Calculated properties

At the B2GP-PLYP-D3(BJ)//ωB97X-D3(BJ) level, the gas-phase ion-pair formation e⁻ + Sc(OH)(OEt)2 → Sc(OEt)2⁺ + OH⁻ + e⁻ (remark: not checked against measurements) shows a thermochemical threshold energy at 0 K of 9.28 eV. At the B2GP-PLYP-D3(BJ)//ωB97X-D3(BJ) level, the gas-phase dissociative electron attachment e⁻ + SbCl2(NiPr2) → SbCl(NiPr2)⁻ + Cl (remark: not checked against measurements) shows a thermochemical threshold energy at 0 K of 1.96 eV. According to CCSD(T)//ωB97X-D3(BJ), the gas-phase ion-pair formation e⁻ + ZrF4(PH3) → ZrF4⁻ + PH3⁺ + e⁻ (remark: not checked against measurements) has a thermochemical threshold energy at 0 K of 9.65 eV. At the CCSD(T)//ωB97X-D3(BJ) level, the gas-phase dissociative ionization e⁻ + MgH(NMe2) → MgH + NMe2⁺ (rearranged) + 2 e⁻ (remark: not checked against measurements) shows a thermochemical threshold energy at 0 K of 8.75 eV. At the CCSD(T)//ωB97X-D3(BJ) level, the gas-phase ion-pair formation e⁻ + SbMe2(tBu) → SbMe2⁻ + tBu⁺ + e⁻ (remark: not checked against measurements) shows a thermochemical threshold energy at 0 K of 8.12 eV. According to ωB97M-V//ωB97X-D3(BJ), the gas-phase dissociative ionization e⁻ + ScCl2(OtBu) → ScCl2⁺ + OtBu + 2 e⁻ (remark: not checked against measurements) has a thermochemical threshold energy at 0 K of 12.29 eV. At the r²SCAN-D4//ωB97X-D3(BJ) level, the gas-phase dissociative electron attachment e⁻ + Pd(OH)(dmap) → Pd(dmap) + OH⁻ (dmap: 1-dimethylamino-2-propoxo) (remark: not checked against measurements) shows a thermochemical threshold energy at 0 K of 1.48 eV. At the CCSD(T)//ωB97X-D3(BJ) level, the gas-phase dissociative electron attachment e⁻ + SbH2(NHtBu) → SbH2 + NHtBu⁻ (remark: not checked against measurements) shows a thermochemical threshold energy at 0 K of 1.55 eV. According to ωB97M-V//ωB97X-D3(BJ), the gas-phase ion-pair formation e⁻ + Cr(CO)5(SMe2) → Cr(CO)4(SMe2)⁻ + CO⁺ + e⁻ (remark: not checked against measurements) has a thermochemical threshold energy at 0 K of 14.52 eV. At the r²SCAN-D4//ωB97X-D3(BJ) level, the gas-phase dissociative electron attachment e⁻ + S(NMe2)2 → S(NMe2)⁻ + NMe2 (remark: not checked against measurements) shows a thermochemical threshold energy at 0 K of 0.73 eV. At the r²SCAN-D4//ωB97X-D3(BJ) level, the gas-phase dissociative ionization e⁻ + Ta(NMe2)3 → Ta(NMe2)2 + NMe2⁺ (rearranged) + 2 e⁻ (remark: not checked against measurements) shows a thermochemical threshold energy at 0 K of 9.65 eV. According to CCSD(T)//ωB97X-D3(BJ), the gas-phase dissociative electron attachment e⁻ + Si(CH2tBu)F3 → SiF3⁻ + CH2tBu (remark: not checked against measurements) has a thermochemical threshold energy at 0 K of 1.87 eV. At the B2GP-PLYP-D3(BJ)//ωB97X-D3(BJ) level, the gas-phase dissociative electron attachment e⁻ + ScCp2(SH) → ScCp(SH) + Cp⁻ (remark: not checked against measurements) shows a thermochemical threshold energy at 0 K of 2.82 eV. According to PBE0-D3(BJ)//ωB97X-D3(BJ), the gas-phase ion-pair formation e⁻ + Hf(NMe2)3(OAc) → Hf(NMe2)3⁺ + OAc⁻ + e⁻ (remark: not checked against measurements) has a thermochemical threshold energy at 0 K of 7.83 eV. According to CCSD(T)//ωB97X-D3(BJ), the gas-phase ion-pair formation e⁻ + GaMe2(SiCl3) → GaMe(SiCl3)⁺ + CH3⁻ + e⁻ (remark: not checked against measurements) has a thermochemical threshold energy at 0 K of 9.62 eV. At the PBE0-D3(BJ)//ωB97X-D3(BJ) level, the gas-phase dissociative ionization e⁻ + Ni(vtms)(CO)3 → Ni(vtms)(CO)2 + CO⁺ + 2 e⁻ (vtms: vinyltrimethylsilane) (remark: not checked against measurements) shows a thermochemical threshold energy at 0 K of 14.66 eV.